Calculated properties

Compound & Symmetry & System & Method & Remark & Result \\
\hline
clean (0001) face of Al$_2$O$_3$ in the alpha phase & - & surface Al atom (bonded to 3 O, and to Cl of the adsorbate; 0.4 Å above the adsorbate-free surface's top heavy atom; one of 3 alike) beside intact adsorbed AlCl3, adsorbate coverage of 0.73 per nm² & r²SCAN ΔSCF on r²SCAN+rVV10 geometries & its lab check passed, but had no case like this & ΔBE(Al 2p3/2) vs. the substrate peak 0.44 eV; initial-state contribution to the substrate-referenced aluminum 2p3/2 binding-energy shift 0.15 eV; core-hole screening contribution to the Al 2p3/2 BE shift relative to the substrate signal 0.29 eV \\
gas-phase dissociation ZnMe(SiMe3)⁻ → ZnMe + SiMe3⁻ & - & - & ωB97M-V//ωB97X-D3(BJ) & not checked against measurements; the ion is at best metastable & dissociation energy at 0 K 1.74 eV \\
bare molybdenum(110) & - & reaction C6H9* + H2 → hexyne + H* at a full inhibitor layer of 3-hexyne (bound by hexyne → C6H9* + ½ H2; 3.3 per nm²), in-plane cell area 1.54 nm² & RPBE//r²SCAN+rVV10 & r2SCAN+rVV10 missed its lab check on layers' densities and losses; the reference surface relaxed to a lower form & final-state energy with products adsorbed, relative to reactants at infinite separation -0.79 eV; ΔE, separated reactants → separated products -0.63 eV; ΔE$_{des}$ (gaseous product) 0.16 eV \\
Nb-site W at the (11$\bar{2}$0) 180° domain boundary in R3c LiNbO$_3$ & - & Y wall, defect charged +1, at (0, 0, 0) of the rhombohedral cell of the unpolarized parent, 82 Å² of wall for each defect & LDA on r²SCAN+rVV10 geometries & not checked against measurements; uncorrected for its images' field, which can attract the wall & energy of attraction between the defect and the domain wall (negative if they repel) -0.004 eV; absolute value of the defect energy difference between the two domains 0.000 eV \\
aqueous cleavage of the Si-O bond of SiF2-O in the ring SiF2O(SiH2O)4 (a cluster model of SiO2) by water (helped by H3PO4) & - & 3 extra explicit H2O, [etchant] = 1 M, associative pathway & ωB97M-V/C-PCM//B3LYP-D4 & this method missed its lab check; in ωB97M-V/SMD it lies below a neighboring minimum, so is no barrier from that side & relative free energy of the second transition structure (H transfer) at 25 °C, with the sum of the isolated reactants set to zero 46.2 kJ/mol \\
Si–O bond cleavage in Si(OSiH$_3$)$_2$F-OSiH$_3$ (a cluster model of SiO$_2$) by HF$_2$⁻ in aqueous solution & - & 3 additional explicit water molecules, 1 M etchant, associative mechanism, second alternative to the lowest pathway found & r²SCAN-D4/SMD//B3LYP-D4 & this method missed its lab check & Gibbs energy of activation at 25 °C taken as the largest increase from the reactants or any preceding minimum 47.2 kJ/mol \\
anatase cell of 12 TiO$_2$ units in which dysprosium replaces 2 of the titanium atoms and 1 oxygen atom is missing & - & lowest-energy configuration found, zero stress, space group P1, axes of the ideal anatase cell with a ≤ b & DFT (LDA) & not checked against measurements; the anatase cell is partly reconstructed & lattice constant a 3.568 angstrom; b-axis lattice constant 3.582 angstrom; c-axis length 10.624 angstrom; V$_{cell}$/Z 33.01 Å^3; maximum deviation from 90° of the angles between lattice vectors 12.8 degrees \\
amorphous HfO$_2$ with 6.7 OH/nm² & - & bis(cyclopentadienyl)dimethylhafnium adsorbed on a full inhibitor layer of butanethiol (bound by BuSH + OH* → C4H9S* + H2O; 3.3 per nm²), less one molecule per cell,, in-plane cell area 1.19 nm² & optB88-vdW//r²SCAN+rVV10 & not checked against measurements; one patch of a glass that a learned potential made & E$_{ads}$ of the molecule (negative = bound) -1.04 eV \\
wet-chemical scission of the organosilicate low-k model compound Si(OSiH$_3$)$_2$(CH$_3$)–OSiH$_3$ at its Si–O bond by two molecules of HF in aqueous medium & - & 3 additional explicit water molecules, 1 M preassociated etchant, direct pathway without adduct formation & ωB97M-V/SMD//B3LYP-D4 & this method missed its lab check & Gibbs energy of activation at 25 °C taken as the largest increase from the reactants or any preceding minimum 75.3 kJ/mol; log10 of the reaction rate per bond in 1/s from the Eyring equation at 25 °C with the preassociated etchant complex at 1 M -0.4 \\
hydrogenated amorphous silicon, with 10% H (modelled as H12Si108) & - & one NH3 molecule, at one cell's bottleneck, in a ring of 17 Si atoms, centred 0.81 Å from the nearest atom of the undisturbed glass, closest contact H to H 1.64 Å & transition-state theory on r²SCAN+rVV10 & not checked against measurements; a learned potential made the glass; may hold only below about 10^-5 Pa; for the intact gas, which may also react with the glass; uncertain by an order of magnitude or more; a real film may be far more permeable & log10(P in mol/m/s/Pa) for the given cell, dilute-gas regime, 25 °C -35.4 \\
bare tungsten(110) & - & reaction Mo(PhEt)2 → C16H19Mo* + H* (by C-H scission; Mo(PhEt)2 = bis(ethylbenzene)molybdenum) at a full inhibitor layer of butylphosphonic acid (bound by BuPO3H2 → PC4H10O3* + ½ H2; 5.4 per nm²), in-plane cell area 1.48 nm², pressure of the gas 10 Pa & transition-state theory on optB88-vdW//r²SCAN+rVV10 & not checked against measurements; from a constrained structure, not a true saddle; with estimated vibrations & lg(k/s⁻¹) for the reaction starting from the adsorbed state, 250 °C -56.5 \\
hexagonal TaN & P$\bar{6}$m2, no. 187 & random distribution of Si on the Ta sublattice, 24% of Ta sites, equivalent to 11.8 per 100 total lattice sites & LDA on PBEsol geometries & many defects may have changed form on relaxing & density of states at the Fermi level 0.19 states/(eV atom) \\
C$_2$H$_5$(a) → C$_2$H$_4$(a) + H(a) on the Ir(211) facet & - & - & RPBE//rev-vdW-DF2 & - & E$_a$ from the adsorbed reactant 0.37 eV \\
isolated Rh adatom on Rh(111) with 0.25 ML of Ge substituted into the surface layer & - & - & r²SCAN+rVV10 & this method missed its lab check on metal adatoms; the slab's magnetism may be an artefact; the added element's arrangement is assumed & adatom binding energy relative to the free atom (negative = bound) -4.373 eV \\
Y_Mo in free-standing monolayer 2H-MoSe$_2$ & - & - & DFT-HSE06 & such sites, shapes and spins missed their lab check & d$_{NN}$(Y–Se), q = +1 2.72 angstrom; net atomic charge of Y from Bader analysis, charge state +1 1.76 e; d$_{NN}$(Y–Se), q = 0 2.73 angstrom; net atomic charge of Y from Bader analysis, charge state 0 1.75 e; d$_{NN}$(Y–Se), q = -1 2.72 angstrom; net atomic charge of Y from Bader analysis, charge state -1 1.73 e \\
gas-phase ion-pair formation e⁻ + RuCpCl → RuCp⁺ + Cl⁻ + e⁻ & - & - & ωB97M-V//ωB97X-D3(BJ) & not checked against measurements & thermodynamic threshold energy at 0 K 7.00 eV \\
breakdown of CH$_2$CCH already adsorbed on copper (111) into CH$_2$C* and CH* & - & - & rev-vdW-DF2 & - & transition-state C–C bond length for the bond being broken 2.20 angstrom; magnitude of the TS imaginary frequency with the slab atoms held fixed 215 cm⁻¹; q$_{Bader}$(ads) at the TS -0.89 e; ZPVE correction to the forward barrier height -0.04 eV \\
Pt & Fm-3m & Mg migration by the vacancy mechanism, path: the lowest for long-range travel, on Pt's site, paired with a vacancy of Pt & RPBE & - & migration barrier 1.10 eV \\
(Nd, H) co-doped rutile TiO$_2$ (1 Ti-site Nd and 1 interstitial H in 8 f.u.) & - & lowest in energy of the configurations sampled, zero-stress P1 structure, undistorted rutile axes a ≤ b, monodomain at 0 K with strain held fixed & DFT-PBEsol & the same calculation in r2SCAN+rVV10 missed its lab check; the rutile cell is partly reconstructed; the cell is polar, so this may be a frozen ferroelectric's response; undoped rutile TiO2 comes out much too soft & minimum eigenvalue of the total (electronic + ionic) dielectric tensor 19.0; intermediate principal value of the static permittivity tensor 53.4; largest principal static dielectric constant 62.8 \\
excess Bi atom dissolved in fluorosilicate glass (SiOF) at 7% F & - & Fermi level in the centre of the gap & DD-PBE0 on r²SCAN geometries & not checked against measurements; the glass is a bond-switching model & energetically favored charge state 1 e \\
single gas-phase pair of neutral Ge and Ba atoms & - & lowest electronic state found, positive when Ba carries the partial positive charge & scalar-relativistic r²SCAN & - & μ at 2.2 Å separation 7.63 D; μ at 2.4 Å separation 6.55 D; μ at 2.6 Å separation 7.80 D \\
S substituting for Cu at the metastable form of the coincidence interface of Al-terminated θ-CuAl2(001) with N-terminated WC-type TaN(0001) & - & one solute atom per 1.08 nm², matched at 3:15 surface cells, rotated by 15°, TaN strained by 0.1% and -3.7% & DFT-r2SCAN & not checked against measurements; an idealized interface, with no sites tried inside the TaN; the clean interface may be only metastable; a lower structure may exist; the solute relaxes over 1 Å off that site & energy of the solute at its most stable segregation site minus that on a substitutional site in bulk CuAl$_2$ -1.73 eV \\
thermal atomic layer deposition of Ru on Ru(0001) from Ru(Me-amd)2(CO)$_2$ and HCOOH, with the metal precursor dosed first & - & doses: 10 Pa for 2 s then 100 Pa for 10 s, with 5 s purges, Me-amd: N,N'-dimethylacetamidinate & a mean-field microkinetic model on r²SCAN+rVV10//rev-vdW-DF2 (worse than guessing on published processes) & this model missed its lab check; the model has no sink for the precursor's carbon, so any that stays limits growth; self-limited growth & net Ru deposition per ALD cycle at 400 °C 3.0 atoms/nm² \\
wurtzite-type Al$_{0.67}$Sc$_{0.33}$N with yttrium substituted on 2.08% of the cation sites & - & stress-free, Al$_{31}$Sc$_{16}$YN$_{48}$ SQS supercell, one configuration, monodomain & DFT-PBEsol & not checked against measurements & piezoelectric coefficient e$_{33}$ 2.73 C m⁻²; piezoelectric coefficient e$_{31}$ -0.76 C m⁻²; piezoelectric coefficient e$_{15}$ -0.26 C m⁻²; effective thin-film piezoelectric coefficient e$_{31}$,f -2.77 C m⁻² \\
As substituting for Si at the coincidence interface of Si-terminated CoSi2(111) with two sheets of graphene & - & substituting on the most compressed Si site, one solute atom per 1.10 nm², matched at 3:7 surface cells, rotated by 10.9°, graphene strained by 0.1% and 0.1% & r²SCAN+rVV10 & not checked against measurements; an idealized interface, with no sites tried inside the graphene & segregation energy from substitutional solution in the CoSi$_2$ bulk (negative when the solute is bound) -0.03 eV \\
the gas-phase dissociative electron attachment e⁻ + ZnBrI → ZnBr + I⁻ & - & - & ωB97M-V//ωB97X-D3(BJ) & not checked against measurements & thermodynamic threshold energy at 0 K 0.24 eV \\
Si$_2$N$_2$O in non-crystalline form & - & reaction Si-N + HF → Si-F + H-N of one molecule with one Si-N bond, bond with the minimum transition-state energy among those sampled & rev-vdW-DF2 on r²SCAN+rVV10 geometries & barely checked against measurements; a learned potential made the glass; probably about 0.2 eV too low, to judge by coupled cluster on molecules; the molecule may have easier ways to react; the attacked bond doesn't fully break & E$_a$ (from the molecule's lowest state next to the bond) 0.38 eV \\
cubic diamond (C) & - & chlorine at a substitutional site, charge +1, spin 1, about C2v symmetry, nucleus: C with 4 C at 1.52 to 1.55 Å, 2.25 Å from the atom with the most spin, mean of 4 alike & PBEsol on HSE06 geometries & - & ¹³C isotropic hyperfine parameter a$_{iso}$ 16.5 MHz; b(¹³C) (where A∥ = a + 2b) 1.49 MHz; spin density integrated over the atom's Voronoi cell 0.029 electrons \\
low-density amorphous SiO$_2$ & - & reaction Si-O + H2O → Si-OH + H-O of one molecule with one Si-O bond, one site chosen for a low-lying TS, d(Si–O) = 1.63 Å, ∠Si–O–Si = 125°, 4 O on the attacked Si, 2 Si on the leaving O & PBE0-D3(BJ) on r²SCAN+rVV10 geometries & not checked against measurements; the glass is a bond-switching model & initial-state energy (molecule next to the bond) referenced to the free gas and the bare glass -0.48 eV \\
Zn-Ti co-doped h-BN-like GaN (16.7% Zn, 16.7% Ti of cation sites), constrained to be planar & - & zero stress, one Ga$_{32}$Zn$_8$Ti$_8$N$_{48}$ special quasirandom structure (SQS) & r²SCAN+rVV10 & - & average Bader charge per Ga atom 1.70 e; average Bader charge per Zn atom 1.15 e; average Bader charge per Ti atom 2.06 e; average Bader charge per N atom -1.67 e \\
reaction AsO$_2$I(g) + e⁻ → I⁺(g) + AsO$_2$⁻(g) + e⁻ & - & - & ωB97M-V//ωB97X-D3(BJ) & not checked against measurements & thermodynamic threshold energy at 0 K 8.17 eV \\
zinc-blende SiGe & F$\bar{4}$3m, no. 216 & nitrogen at the silicon position, ordered alloy phase, nearly tetrahedral (~Td) spin-1/2 center, charge state 0 & DD-PBE0 on HSE06 geometries & - & integrated spin density summed over all Ge sites 0.57 electrons; integrated spin density summed over all N sites 0.09 electrons; integrated spin density summed over all Si sites 0.35 electrons \\